First-principles data

crystal & space group & case & theory & remark & result \\
\hline
trigonal Mo$_2$Ru$_3$ & P3m1 & +1.5% uniaxial strain along [0001] & PBEsol & - & calculated electronic band gap 0.00 eV \\
monoclinic FeNb$_2$S$_5$Te & Cm & - & rVV10 & - & ΔH$_f$ -0.80 eV per atom \\
rhombohedral AgSe$_8$V$_6$ & R$\bar{3}$ & - & r2SCAN & - & DOS near E$_F$ (about ±0.4 eV) 0.759 states/eV per atom; shear modulus (VRH average) 21.40 GPa; E$_{VRH}$ 58.32 GPa; single-crystal elastic constant C11 91.00 GPa; single-crystal elastic constant C12 51.34 GPa; single-crystal elastic constant C13 48.26 GPa \\
monoclinic C$_3$Ge$_4$Si$_6$Sn & Cm & +1.5% uniaxial strain along [100] & PBEsol & - & length of lattice vector a 11.11 Å; b 3.160 Å; c 12.97 Å; ρ 4.498 g/cm³; nearest-neighbor distance averaged over all atoms 2.143 Å; shortest Ge–X distance (X in the first shell) 2.319 Å \\
rhombohedral F$_2$HLi & R$\bar{3}$m & +3% biaxial strain in the (11-20) plane & PBEsol & - & E$_{strained}$ − E$_{unstrained}$ 6.645 meV/atom; half-trace of the in-plane stress tensor (compression negative) 4.045 GPa \\
monoclinic Ag$_2$HfRb$_2$Te$_4$ & C2/m & +2% biaxial strain in the (001) plane & PBEsol & - & cell volume per atom 31.3 Å^3/atom \\
Ge6SnSe8 & R-3 & - & rev-vdW-DF2 & - & ΔH$_f$ -0.20 eV per atom \\
Li4Sr4Bi3Sb & I4mm & -0.75% uniaxial strain along [100] & r2SCAN & - & m$_e$* 0.53 m_0 \\
VCu3 & P63/mmc & - & HISS & not the ground state & cell volume per atom 13.4 Å^3/atom \\
monoclinic As$_2$Te$_5$ & C2/m & - & rev-vdW-DF2 & - & cell volume per atom 30.7 Å^3/atom \\
trigonal As$_2$KTlZn$_2$ & P$\bar{3}$m1 & - & PBEsol & - & cell volume per atom 25.0 Å^3/atom \\
CoPt4Ni3 & I4/mmm & at 3 GPa & TPSS & - & cell volume per atom 13.0 Å^3/atom \\
orthorhombic MoNbW$_3$ & Fmm2 & +2% uniaxial strain along [010] & r2SCAN & - & cell volume per atom 16.4 Å^3/atom \\
Au4B & R-3m & - & optB88-vdW & doubtful: it includes the strain energy of another functional's geometry & ΔH$_f$ 0.29 eV per atom \\
rhombohedral Al$_4$AsGaP$_4$ & R3m & +2.4% shear strain between [0001] and [11-20] & r2SCAN & - & nearest-neighbor distance averaged over all atoms 2.373 Å; shortest Ga–X distance (X in the first shell) 2.369 Å; largest Ga–ligand distance in the first coordination shell 2.387 Å \\
tetragonal O$_2$Sr & I4/mmm & +1% uniaxial strain along [100] & r2SCAN & - & calculated electronic band gap 3.44 eV \\